Calculated properties

With r²SCAN+rVV10, we obtain for Pb2TeSe (R-3m) a V$_{zz}$(Pb) of -0.176 ×10²¹ V/m², an asymmetry parameter of the electric field gradient at Pb of 0.00, a V$_{zz}$(Te) of 4.47 ×10²¹ V/m², an asymmetry parameter of the electric field gradient at Te of 0.00, a V$_{zz}$(Se) of -3.23 ×10²¹ V/m² and an asymmetry parameter of the electric field gradient at Se of 0.00. With r2SCAN meta-GGA, we obtain for Hf$_{3}$Ga$_{2}$Sb (Pbcm) a V$_{zz}$(Sb) of -10.2 ×10²¹ V/m², an asymmetry parameter of the electric field gradient at Sb of 0.03, an absolute value of eQV_zz/h at the antimony nucleus of 134 MHz and a highest NQR transition frequency for Sb of 40.3 MHz. Calculations on Y$_{3}$ScGa$_{12}$ (P4/mmm) with r2SCAN meta-GGA yield a V$_{zz}$(Sc) of -0.94 ×10²¹ V/m², an asymmetry parameter of the electric field gradient at Sc of 0.00, an absolute value of eQV_zz/h at the scandium nucleus of 5.01 MHz and a highest NQR transition frequency for Sc of 1.07 MHz. Calculations on Zr$_{4}$C$_{3}$Sb (P6$_{3}$/mmc) with r2SCAN meta-GGA yield a V$_{zz}$(Sb) of -23.9 ×10²¹ V/m², an asymmetry parameter of the electric field gradient at Sb of 0.00, an absolute value of eQV_zz/h at the antimony nucleus of 314 MHz and a highest NQR transition frequency for Sb of 94.1 MHz. Calculations on BaSr$_{2}$WN$_{4}$ (Pmn2$_{1}$) with r2SCAN meta-GGA yield a V$_{zz}$(Ba) of -6.16 ×10²¹ V/m², an asymmetry parameter of the electric field gradient at Ba of 0.83, an absolute value of eQV_zz/h at the barium nucleus of 35.1 MHz, a highest NQR transition frequency for Ba of 19.5 MHz, a V$_{zz}$(Sr) of 3.90 ×10²¹ V/m² and an asymmetry parameter of the electric field gradient at Sr of 0.18. Calculations on Ca$_{3}$Au$_{8}$Bi (P3m1) with r2SCAN meta-GGA yield a V$_{zz}$(Bi) of 23.7 ×10²¹ V/m², an asymmetry parameter of the electric field gradient at Bi of 0.00, an absolute value of eQV_zz/h at the bismuth nucleus of 241 MHz and a highest NQR transition frequency for Bi of 40.2 MHz. Calculations on KCeCdCl6 (P-31c) with r²SCAN+U yield a V$_{zz}$(Cl) of 5.23 ×10²¹ V/m², an asymmetry parameter of the electric field gradient at Cl of 0.99, an absolute value of eQV_zz/h at the chlorine nucleus of 10.3 MHz and a highest NQR transition frequency for Cl of 5.96 MHz. Calculations on Ta2Ir3B5 (Imm2) with r2SCAN meta-GGA yield a V$_{zz}$(Ta) of 14.5 ×10²¹ V/m², an asymmetry parameter of the electric field gradient at Ta of 0.45, an absolute value of eQV_zz/h at the tantalum nucleus of 1111 MHz and a highest NQR transition frequency for Ta of 233 MHz. Calculations on RbTl$_{2}$BiF$_{6}$ (P2$_{1}$/c) with r2SCAN meta-GGA yield a V$_{zz}$(Bi) of -7.04 ×10²¹ V/m², an asymmetry parameter of the electric field gradient at Bi of 0.82, an absolute value of eQV_zz/h at the bismuth nucleus of 71.9 MHz and a highest NQR transition frequency for Bi of 11.3 MHz. Calculations on TaFe$_{2}$Ru (P4mm) with r2SCAN meta-GGA yield a V$_{zz}$(Ta) of 5.84 ×10²¹ V/m², an asymmetry parameter of the electric field gradient at Ta of 0.00, an absolute value of eQV_zz/h at the tantalum nucleus of 448 MHz, a highest NQR transition frequency for Ta of 96.0 MHz, a V$_{zz}$(Ru) of -2.77 ×10²¹ V/m² and an asymmetry parameter of the electric field gradient at Ru of 0.00. With r2SCAN meta-GGA, we obtain for Sr$_{2}$Rh$_{4}$SnBi$_{3}$ (P-4m2) a V$_{zz}$(Sr) of -0.83 ×10²¹ V/m², an asymmetry parameter of the electric field gradient at Sr of 0.26, an absolute value of eQV_zz/h at the strontium nucleus of 6.14 MHz, a highest NQR transition frequency for Sr of 1.02 MHz, a V$_{zz}$(Sn) of -13.3 ×10²¹ V/m² and an asymmetry parameter of the electric field gradient at Sn of 0.00. Calculations on VFe$_{11}$Si$_{4}$ (R-3m) with r2SCAN meta-GGA yield a V$_{zz}$(V) of 0.47 ×10²¹ V/m², an asymmetry parameter of the electric field gradient at V of 0.00, an absolute value of eQV_zz/h at the vanadium nucleus of 0.589 MHz and a highest NQR transition frequency for V of 0.126 MHz.